Calculated properties

Compound & Symmetry & System & Functional & Remark & Result \\
\hline
MoN & P6$_3$/mmc, no. 194 & (11$\bar{2}$0) biaxial strain, ε = +2.4% & DFT (LDA) & - & density of states within about 0.2 eV of the Fermi level 0.399 states/eV per atom; energy relative to the unstrained cell 27.32 meV/atom; mean in-plane stress, positive in tension 18.64 GPa \\
BaCa4Cd & P4/mmm & -3% biaxial strain in the (001) plane & DFT (LDA) & - & density of states within about 0.2 eV of the Fermi level 1.369 states/eV per atom \\
BiFeLa$_3$ & R3m, no. 160 & - & DFT (r2SCAN) & - & density of states within about 0.2 eV of the Fermi level 0.802 states/eV per atom \\
C$_2$HfNNb$_2$ & P3m1, no. 156 & - & DFT (PBEsol) & - & density of states within about 0.2 eV of the Fermi level 0.302 states/eV per atom; shear modulus (Hill average) 194.7 GPa; Young's modulus (Hill average) 478.7 GPa; elastic constant C11 539.9 GPa; elastic constant C12 139.2 GPa; elastic constant C13 196.4 GPa \\
Hf2ZnCd & P4/mmm & on the lattice of Hf2ZnIn & DFT (r2SCAN) & - & density of states within about 0.2 eV of the Fermi level 0.862 states/eV per atom; mean Fermi velocity 4.004 10⁵ m/s; Drude plasma energy (mean over directions) 5.046 eV; Drude plasma energy (in the basal plane) 5.534 eV; Drude plasma energy (along c) 3.892 eV; resistivity times mean free path, ρλ (mean over directions) 9.634 10⁻¹⁶ Ω m² \\
Ag3Cu & P4/mmm & - & MGGAC & - & density of states within about 0.2 eV of the Fermi level 0.259 states/eV per atom; mean Fermi velocity 11.98 10⁵ m/s \\
AsGa$_2$N & R3m, no. 160 & 3 GPa & hybrid DFT (HSE06) & - & density of states within about 0.2 eV of the Fermi level 0.089 states/eV per atom \\
STi & P6$_3$/mmc, no. 194 & - & DFT (LDA) & - & density of states within about 0.2 eV of the Fermi level 0.556 states/eV per atom; mean Fermi velocity 2.788 10⁵ m/s \\
BiMoSb & I4/mmm, no. 139 & +1.5% (001) biaxial strain, out-of-plane dimension fixed & DFT (LDA) & - & density of states within about 0.2 eV of the Fermi level 0.575 states/eV per atom \\
CdPPt$_5$ & P4/mmm, no. 123 & - & DFT (r2SCAN) & - & density of states within about 0.2 eV of the Fermi level 0.398 states/eV per atom \\
CuLaSi & P6$_3$/mmc, no. 194 & - & DFT (r2SCAN) & - & density of states within about 0.2 eV of the Fermi level 0.399 states/eV per atom \\
BaPdZn2Sn & Imm2 & at 2 GPa & vdW-DF-cx & - & density of states within about 0.2 eV of the Fermi level 0.410 states/eV per atom \\
Au$_2$Cd$_2$MgY & P$\bar{3}$m1, no. 164 & (0001) biaxial strain, ε = +1% & r²SCAN+rVV10 & - & density of states within about 0.2 eV of the Fermi level 0.449 states/eV per atom; energy relative to the unstrained cell 2.704 meV/atom; mean in-plane stress, positive in tension 2.011 GPa \\
Al$_2$As$_3$B$_3$Sb$_2$ & Imm2, no. 44 & 4 GPa & DFT (LDA) & - & density of states within about 0.2 eV of the Fermi level 0.188 states/eV per atom \\
N$_2$Zr$_3$ & R$\bar{3}$m, no. 166 & -1.2% axial strain in the [1$\bar{1}$00] direction & HSEsol & - & density of states within about 0.2 eV of the Fermi level 0.278 states/eV per atom; energy relative to the unstrained cell 1.656 meV/atom; uniaxial stress, positive in tension -3.291 GPa \\
SrLaRu2Ge2 & P4mm & - & hybrid DFT (HSE06) & - & density of states within about 0.2 eV of the Fermi level 0.616 states/eV per atom \\
TiRhSn & P63/mmc & on the lattice of TiRhGe & PBEsol+SOC & - & density of states within about 0.2 eV of the Fermi level 0.614 states/eV per atom \\
Cu$_3$TaTi$_2$ & P2/m, no. 10 & keeping the Ti$_2$TaAl$_3$ lattice & DFT (LDA) & - & density of states within about 0.2 eV of the Fermi level 1.168 states/eV per atom \\
C$_4$Nb$_2$TiW & Cm, no. 8 & - & DFT (r2SCAN) & - & density of states within about 0.2 eV of the Fermi level 0.692 states/eV per atom \\
Ba2AgCu & R3m & -3% biaxial strain in the (11-20) plane, other dimensions held & PBEsol+D3(BJ) & - & density of states within about 0.2 eV of the Fermi level 0.673 states/eV per atom; mean Fermi velocity 3.703 10⁵ m/s \\
La$_4$Se$_3$Sn & I4/mmm, no. 139 & +1.6% uniaxial deformation along [100], cell otherwise fixed & HISS & - & density of states within about 0.2 eV of the Fermi level 0.335 states/eV per atom; energy relative to the unstrained cell 3.622 meV/atom; uniaxial stress, positive in tension 2.338 GPa \\
Ba2AgAu4Sb3 & P-4m2 & - & PBEsol+D3(BJ) & - & density of states within about 0.2 eV of the Fermi level 0.273 states/eV per atom \\
La2Al3Ge & Pmm2 & - & hybrid DFT (HSE06) & doubtful & density of states within about 0.2 eV of the Fermi level 0.321 states/eV per atom \\
Nb$_2$RhV & P4/mmm, no. 123 & (001) biaxial strain, ε = +1.5% & hybrid DFT (HSE06) & - & density of states within about 0.2 eV of the Fermi level 0.590 states/eV per atom; mean Fermi velocity 3.783 10⁵ m/s; energy relative to the unstrained cell 8.167 meV/atom; mean in-plane stress, positive in tension 5.650 GPa \\
CuPd$_2$Sn & I4/mmm, no. 139 & - & DFT (r2SCAN) & - & density of states within about 0.2 eV of the Fermi level 0.431 states/eV per atom; mean Fermi velocity 7.326 10⁵ m/s \\
CdCo3O4 & R-3m & - & DFT (r2SCAN) & not the ground state; doubtful: the run may have ended in a false, metastable or unconverged electronic or spin state & density of states within about 0.2 eV of the Fermi level 0.909 states/eV per atom; spin polarisation near the Fermi level -99.91 % \\
IrNiW$_2$ & Pmmm, no. 47 & keeping the W$_2$IrPt lattice & hybrid DFT (HSE06) & - & density of states within about 0.2 eV of the Fermi level 0.495 states/eV per atom; mean Fermi velocity 5.213 10⁵ m/s \\
CuPdSr$_2$ & R3m, no. 160 & - & PBEsol+SOC & - & density of states within about 0.2 eV of the Fermi level 0.653 states/eV per atom \\
MoMnFeAl & P4mm & - & DFT (PBEsol) & - & density of states within about 0.2 eV of the Fermi level 0.453 states/eV per atom; mean Fermi velocity 2.516 10⁵ m/s \\
AsC$_2$PTi$_4$ & P$\bar{6}$m2, no. 187 & - & hybrid DFT (HSE06) & - & density of states within about 0.2 eV of the Fermi level 0.499 states/eV per atom \\
beta-MoGe2 & I4/mmm & - & MS-B86bl & - & density of states within about 0.2 eV of the Fermi level 0.184 states/eV per atom; mean Fermi velocity 4.080 10⁵ m/s \\
L12 Al$_3$Ti & Pm$\bar{3}$m, no. 221 & +4.5% [110]/[001] shear strain & hybrid DFT (HSE06) & - & density of states within about 0.2 eV of the Fermi level 0.496 states/eV per atom; mean Fermi velocity 5.673 10⁵ m/s; energy relative to the unstrained cell 7.595 meV/atom; shear stress 3.745 GPa \\